{"compound": "Y2ScGaAl2N6", "space_group": "C2", "method": "DFT-PBEsol", "remark": "doubtful: the cell and its end members may not have kept one structure", "enthalpy of mixing ΔH_mix from the Imm2 end members YScAlN3 and YGaAlN3 [meV per atom]": 9.511}